Ti3VAl2C2 (space group P-3m1) / DFT (PBEsol) / elastic stiffness constant C33: 286.1 GPa / elastic stiffness constant C44: 127.8 GPa / isotropic Poisson ratio (VRH): 0.190
Ag3PTe4 (100) surface (space group Pmn21), d_slab = 13.0 Å / SOGGA / computed lowest direct bandgap: 0.686 eV
manganese germanide MnGe2 (space group I4/mcm), Co_Mn center, sublattice concentration 1/8 / DFT-LDA (remark: doubtful: it includes the strain energy of another functional's geometry) / energy of substitution: 0.32 eV
wurtzite ZnSe, Ag_Zn center, sublattice concentration 1/18 / SevenNet-0 (machine-learned potential) / energy of substitution: 1.33 eV
orthorhombic SiS2 (space group Ibam), Ir_Si center, sublattice concentration 1/16 / r2SCAN meta-GGA / total spin magnetic moment of the cell: 1 Bohr magnetons / largest local magnetic moment (spin contribution): 0.427 Bohr magnetons
CsLiTeCl6 (11-20) surface (space group P312), d_slab = 9.9 Å / HSE03 (remark: doubtful: it includes the strain energy of another functional's geometry) / surface energy γ: 0.18 J m-2
InGa3P3Sb (space group Pm) / r2SCAN meta-GGA / a: 7.029 Å / b-axis lattice constant: 4.059 Å / lattice parameter c: 7.046 Å / density ρ: 4.725 g/cc / average nearest-neighbor distance ⟨dNN⟩: 2.424 Å / β (conventional cell): 109.6 deg
InTeS2 (space group R-3m) / HSE06 hybrid DFT (remark: doubtful: it includes the strain energy of another functional's geometry) / formation energy: -0.29 eV/atom
Ti-Nb-W-Al compound TiNbW2Al12 (space group Pmmm), neutral W_Al center (site 1 of 6), 32-atom simulation cell / r2SCAN+SOC / density of states within about 0.4 eV of the Fermi energy: 0.320 states/eV per atom
lanthanum scandium oxide LaSc3O6 (space group R3), Zr_La center, sublattice concentration 1/4 / MS0 / total spin magnetic moment of the cell: 0.999 Bohr magnetons / largest local magnetic moment (spin contribution): 0.480 Bohr magnetons
Sr2AuN (space group R-3m), (11-20) surface, 7.6 Å film / DFT (PBEsol) / surface energy γ: 0.71 J m-2
As3Se2SCl3 (space group R3) / HSE06+D3(BJ) / K0: 34 GPa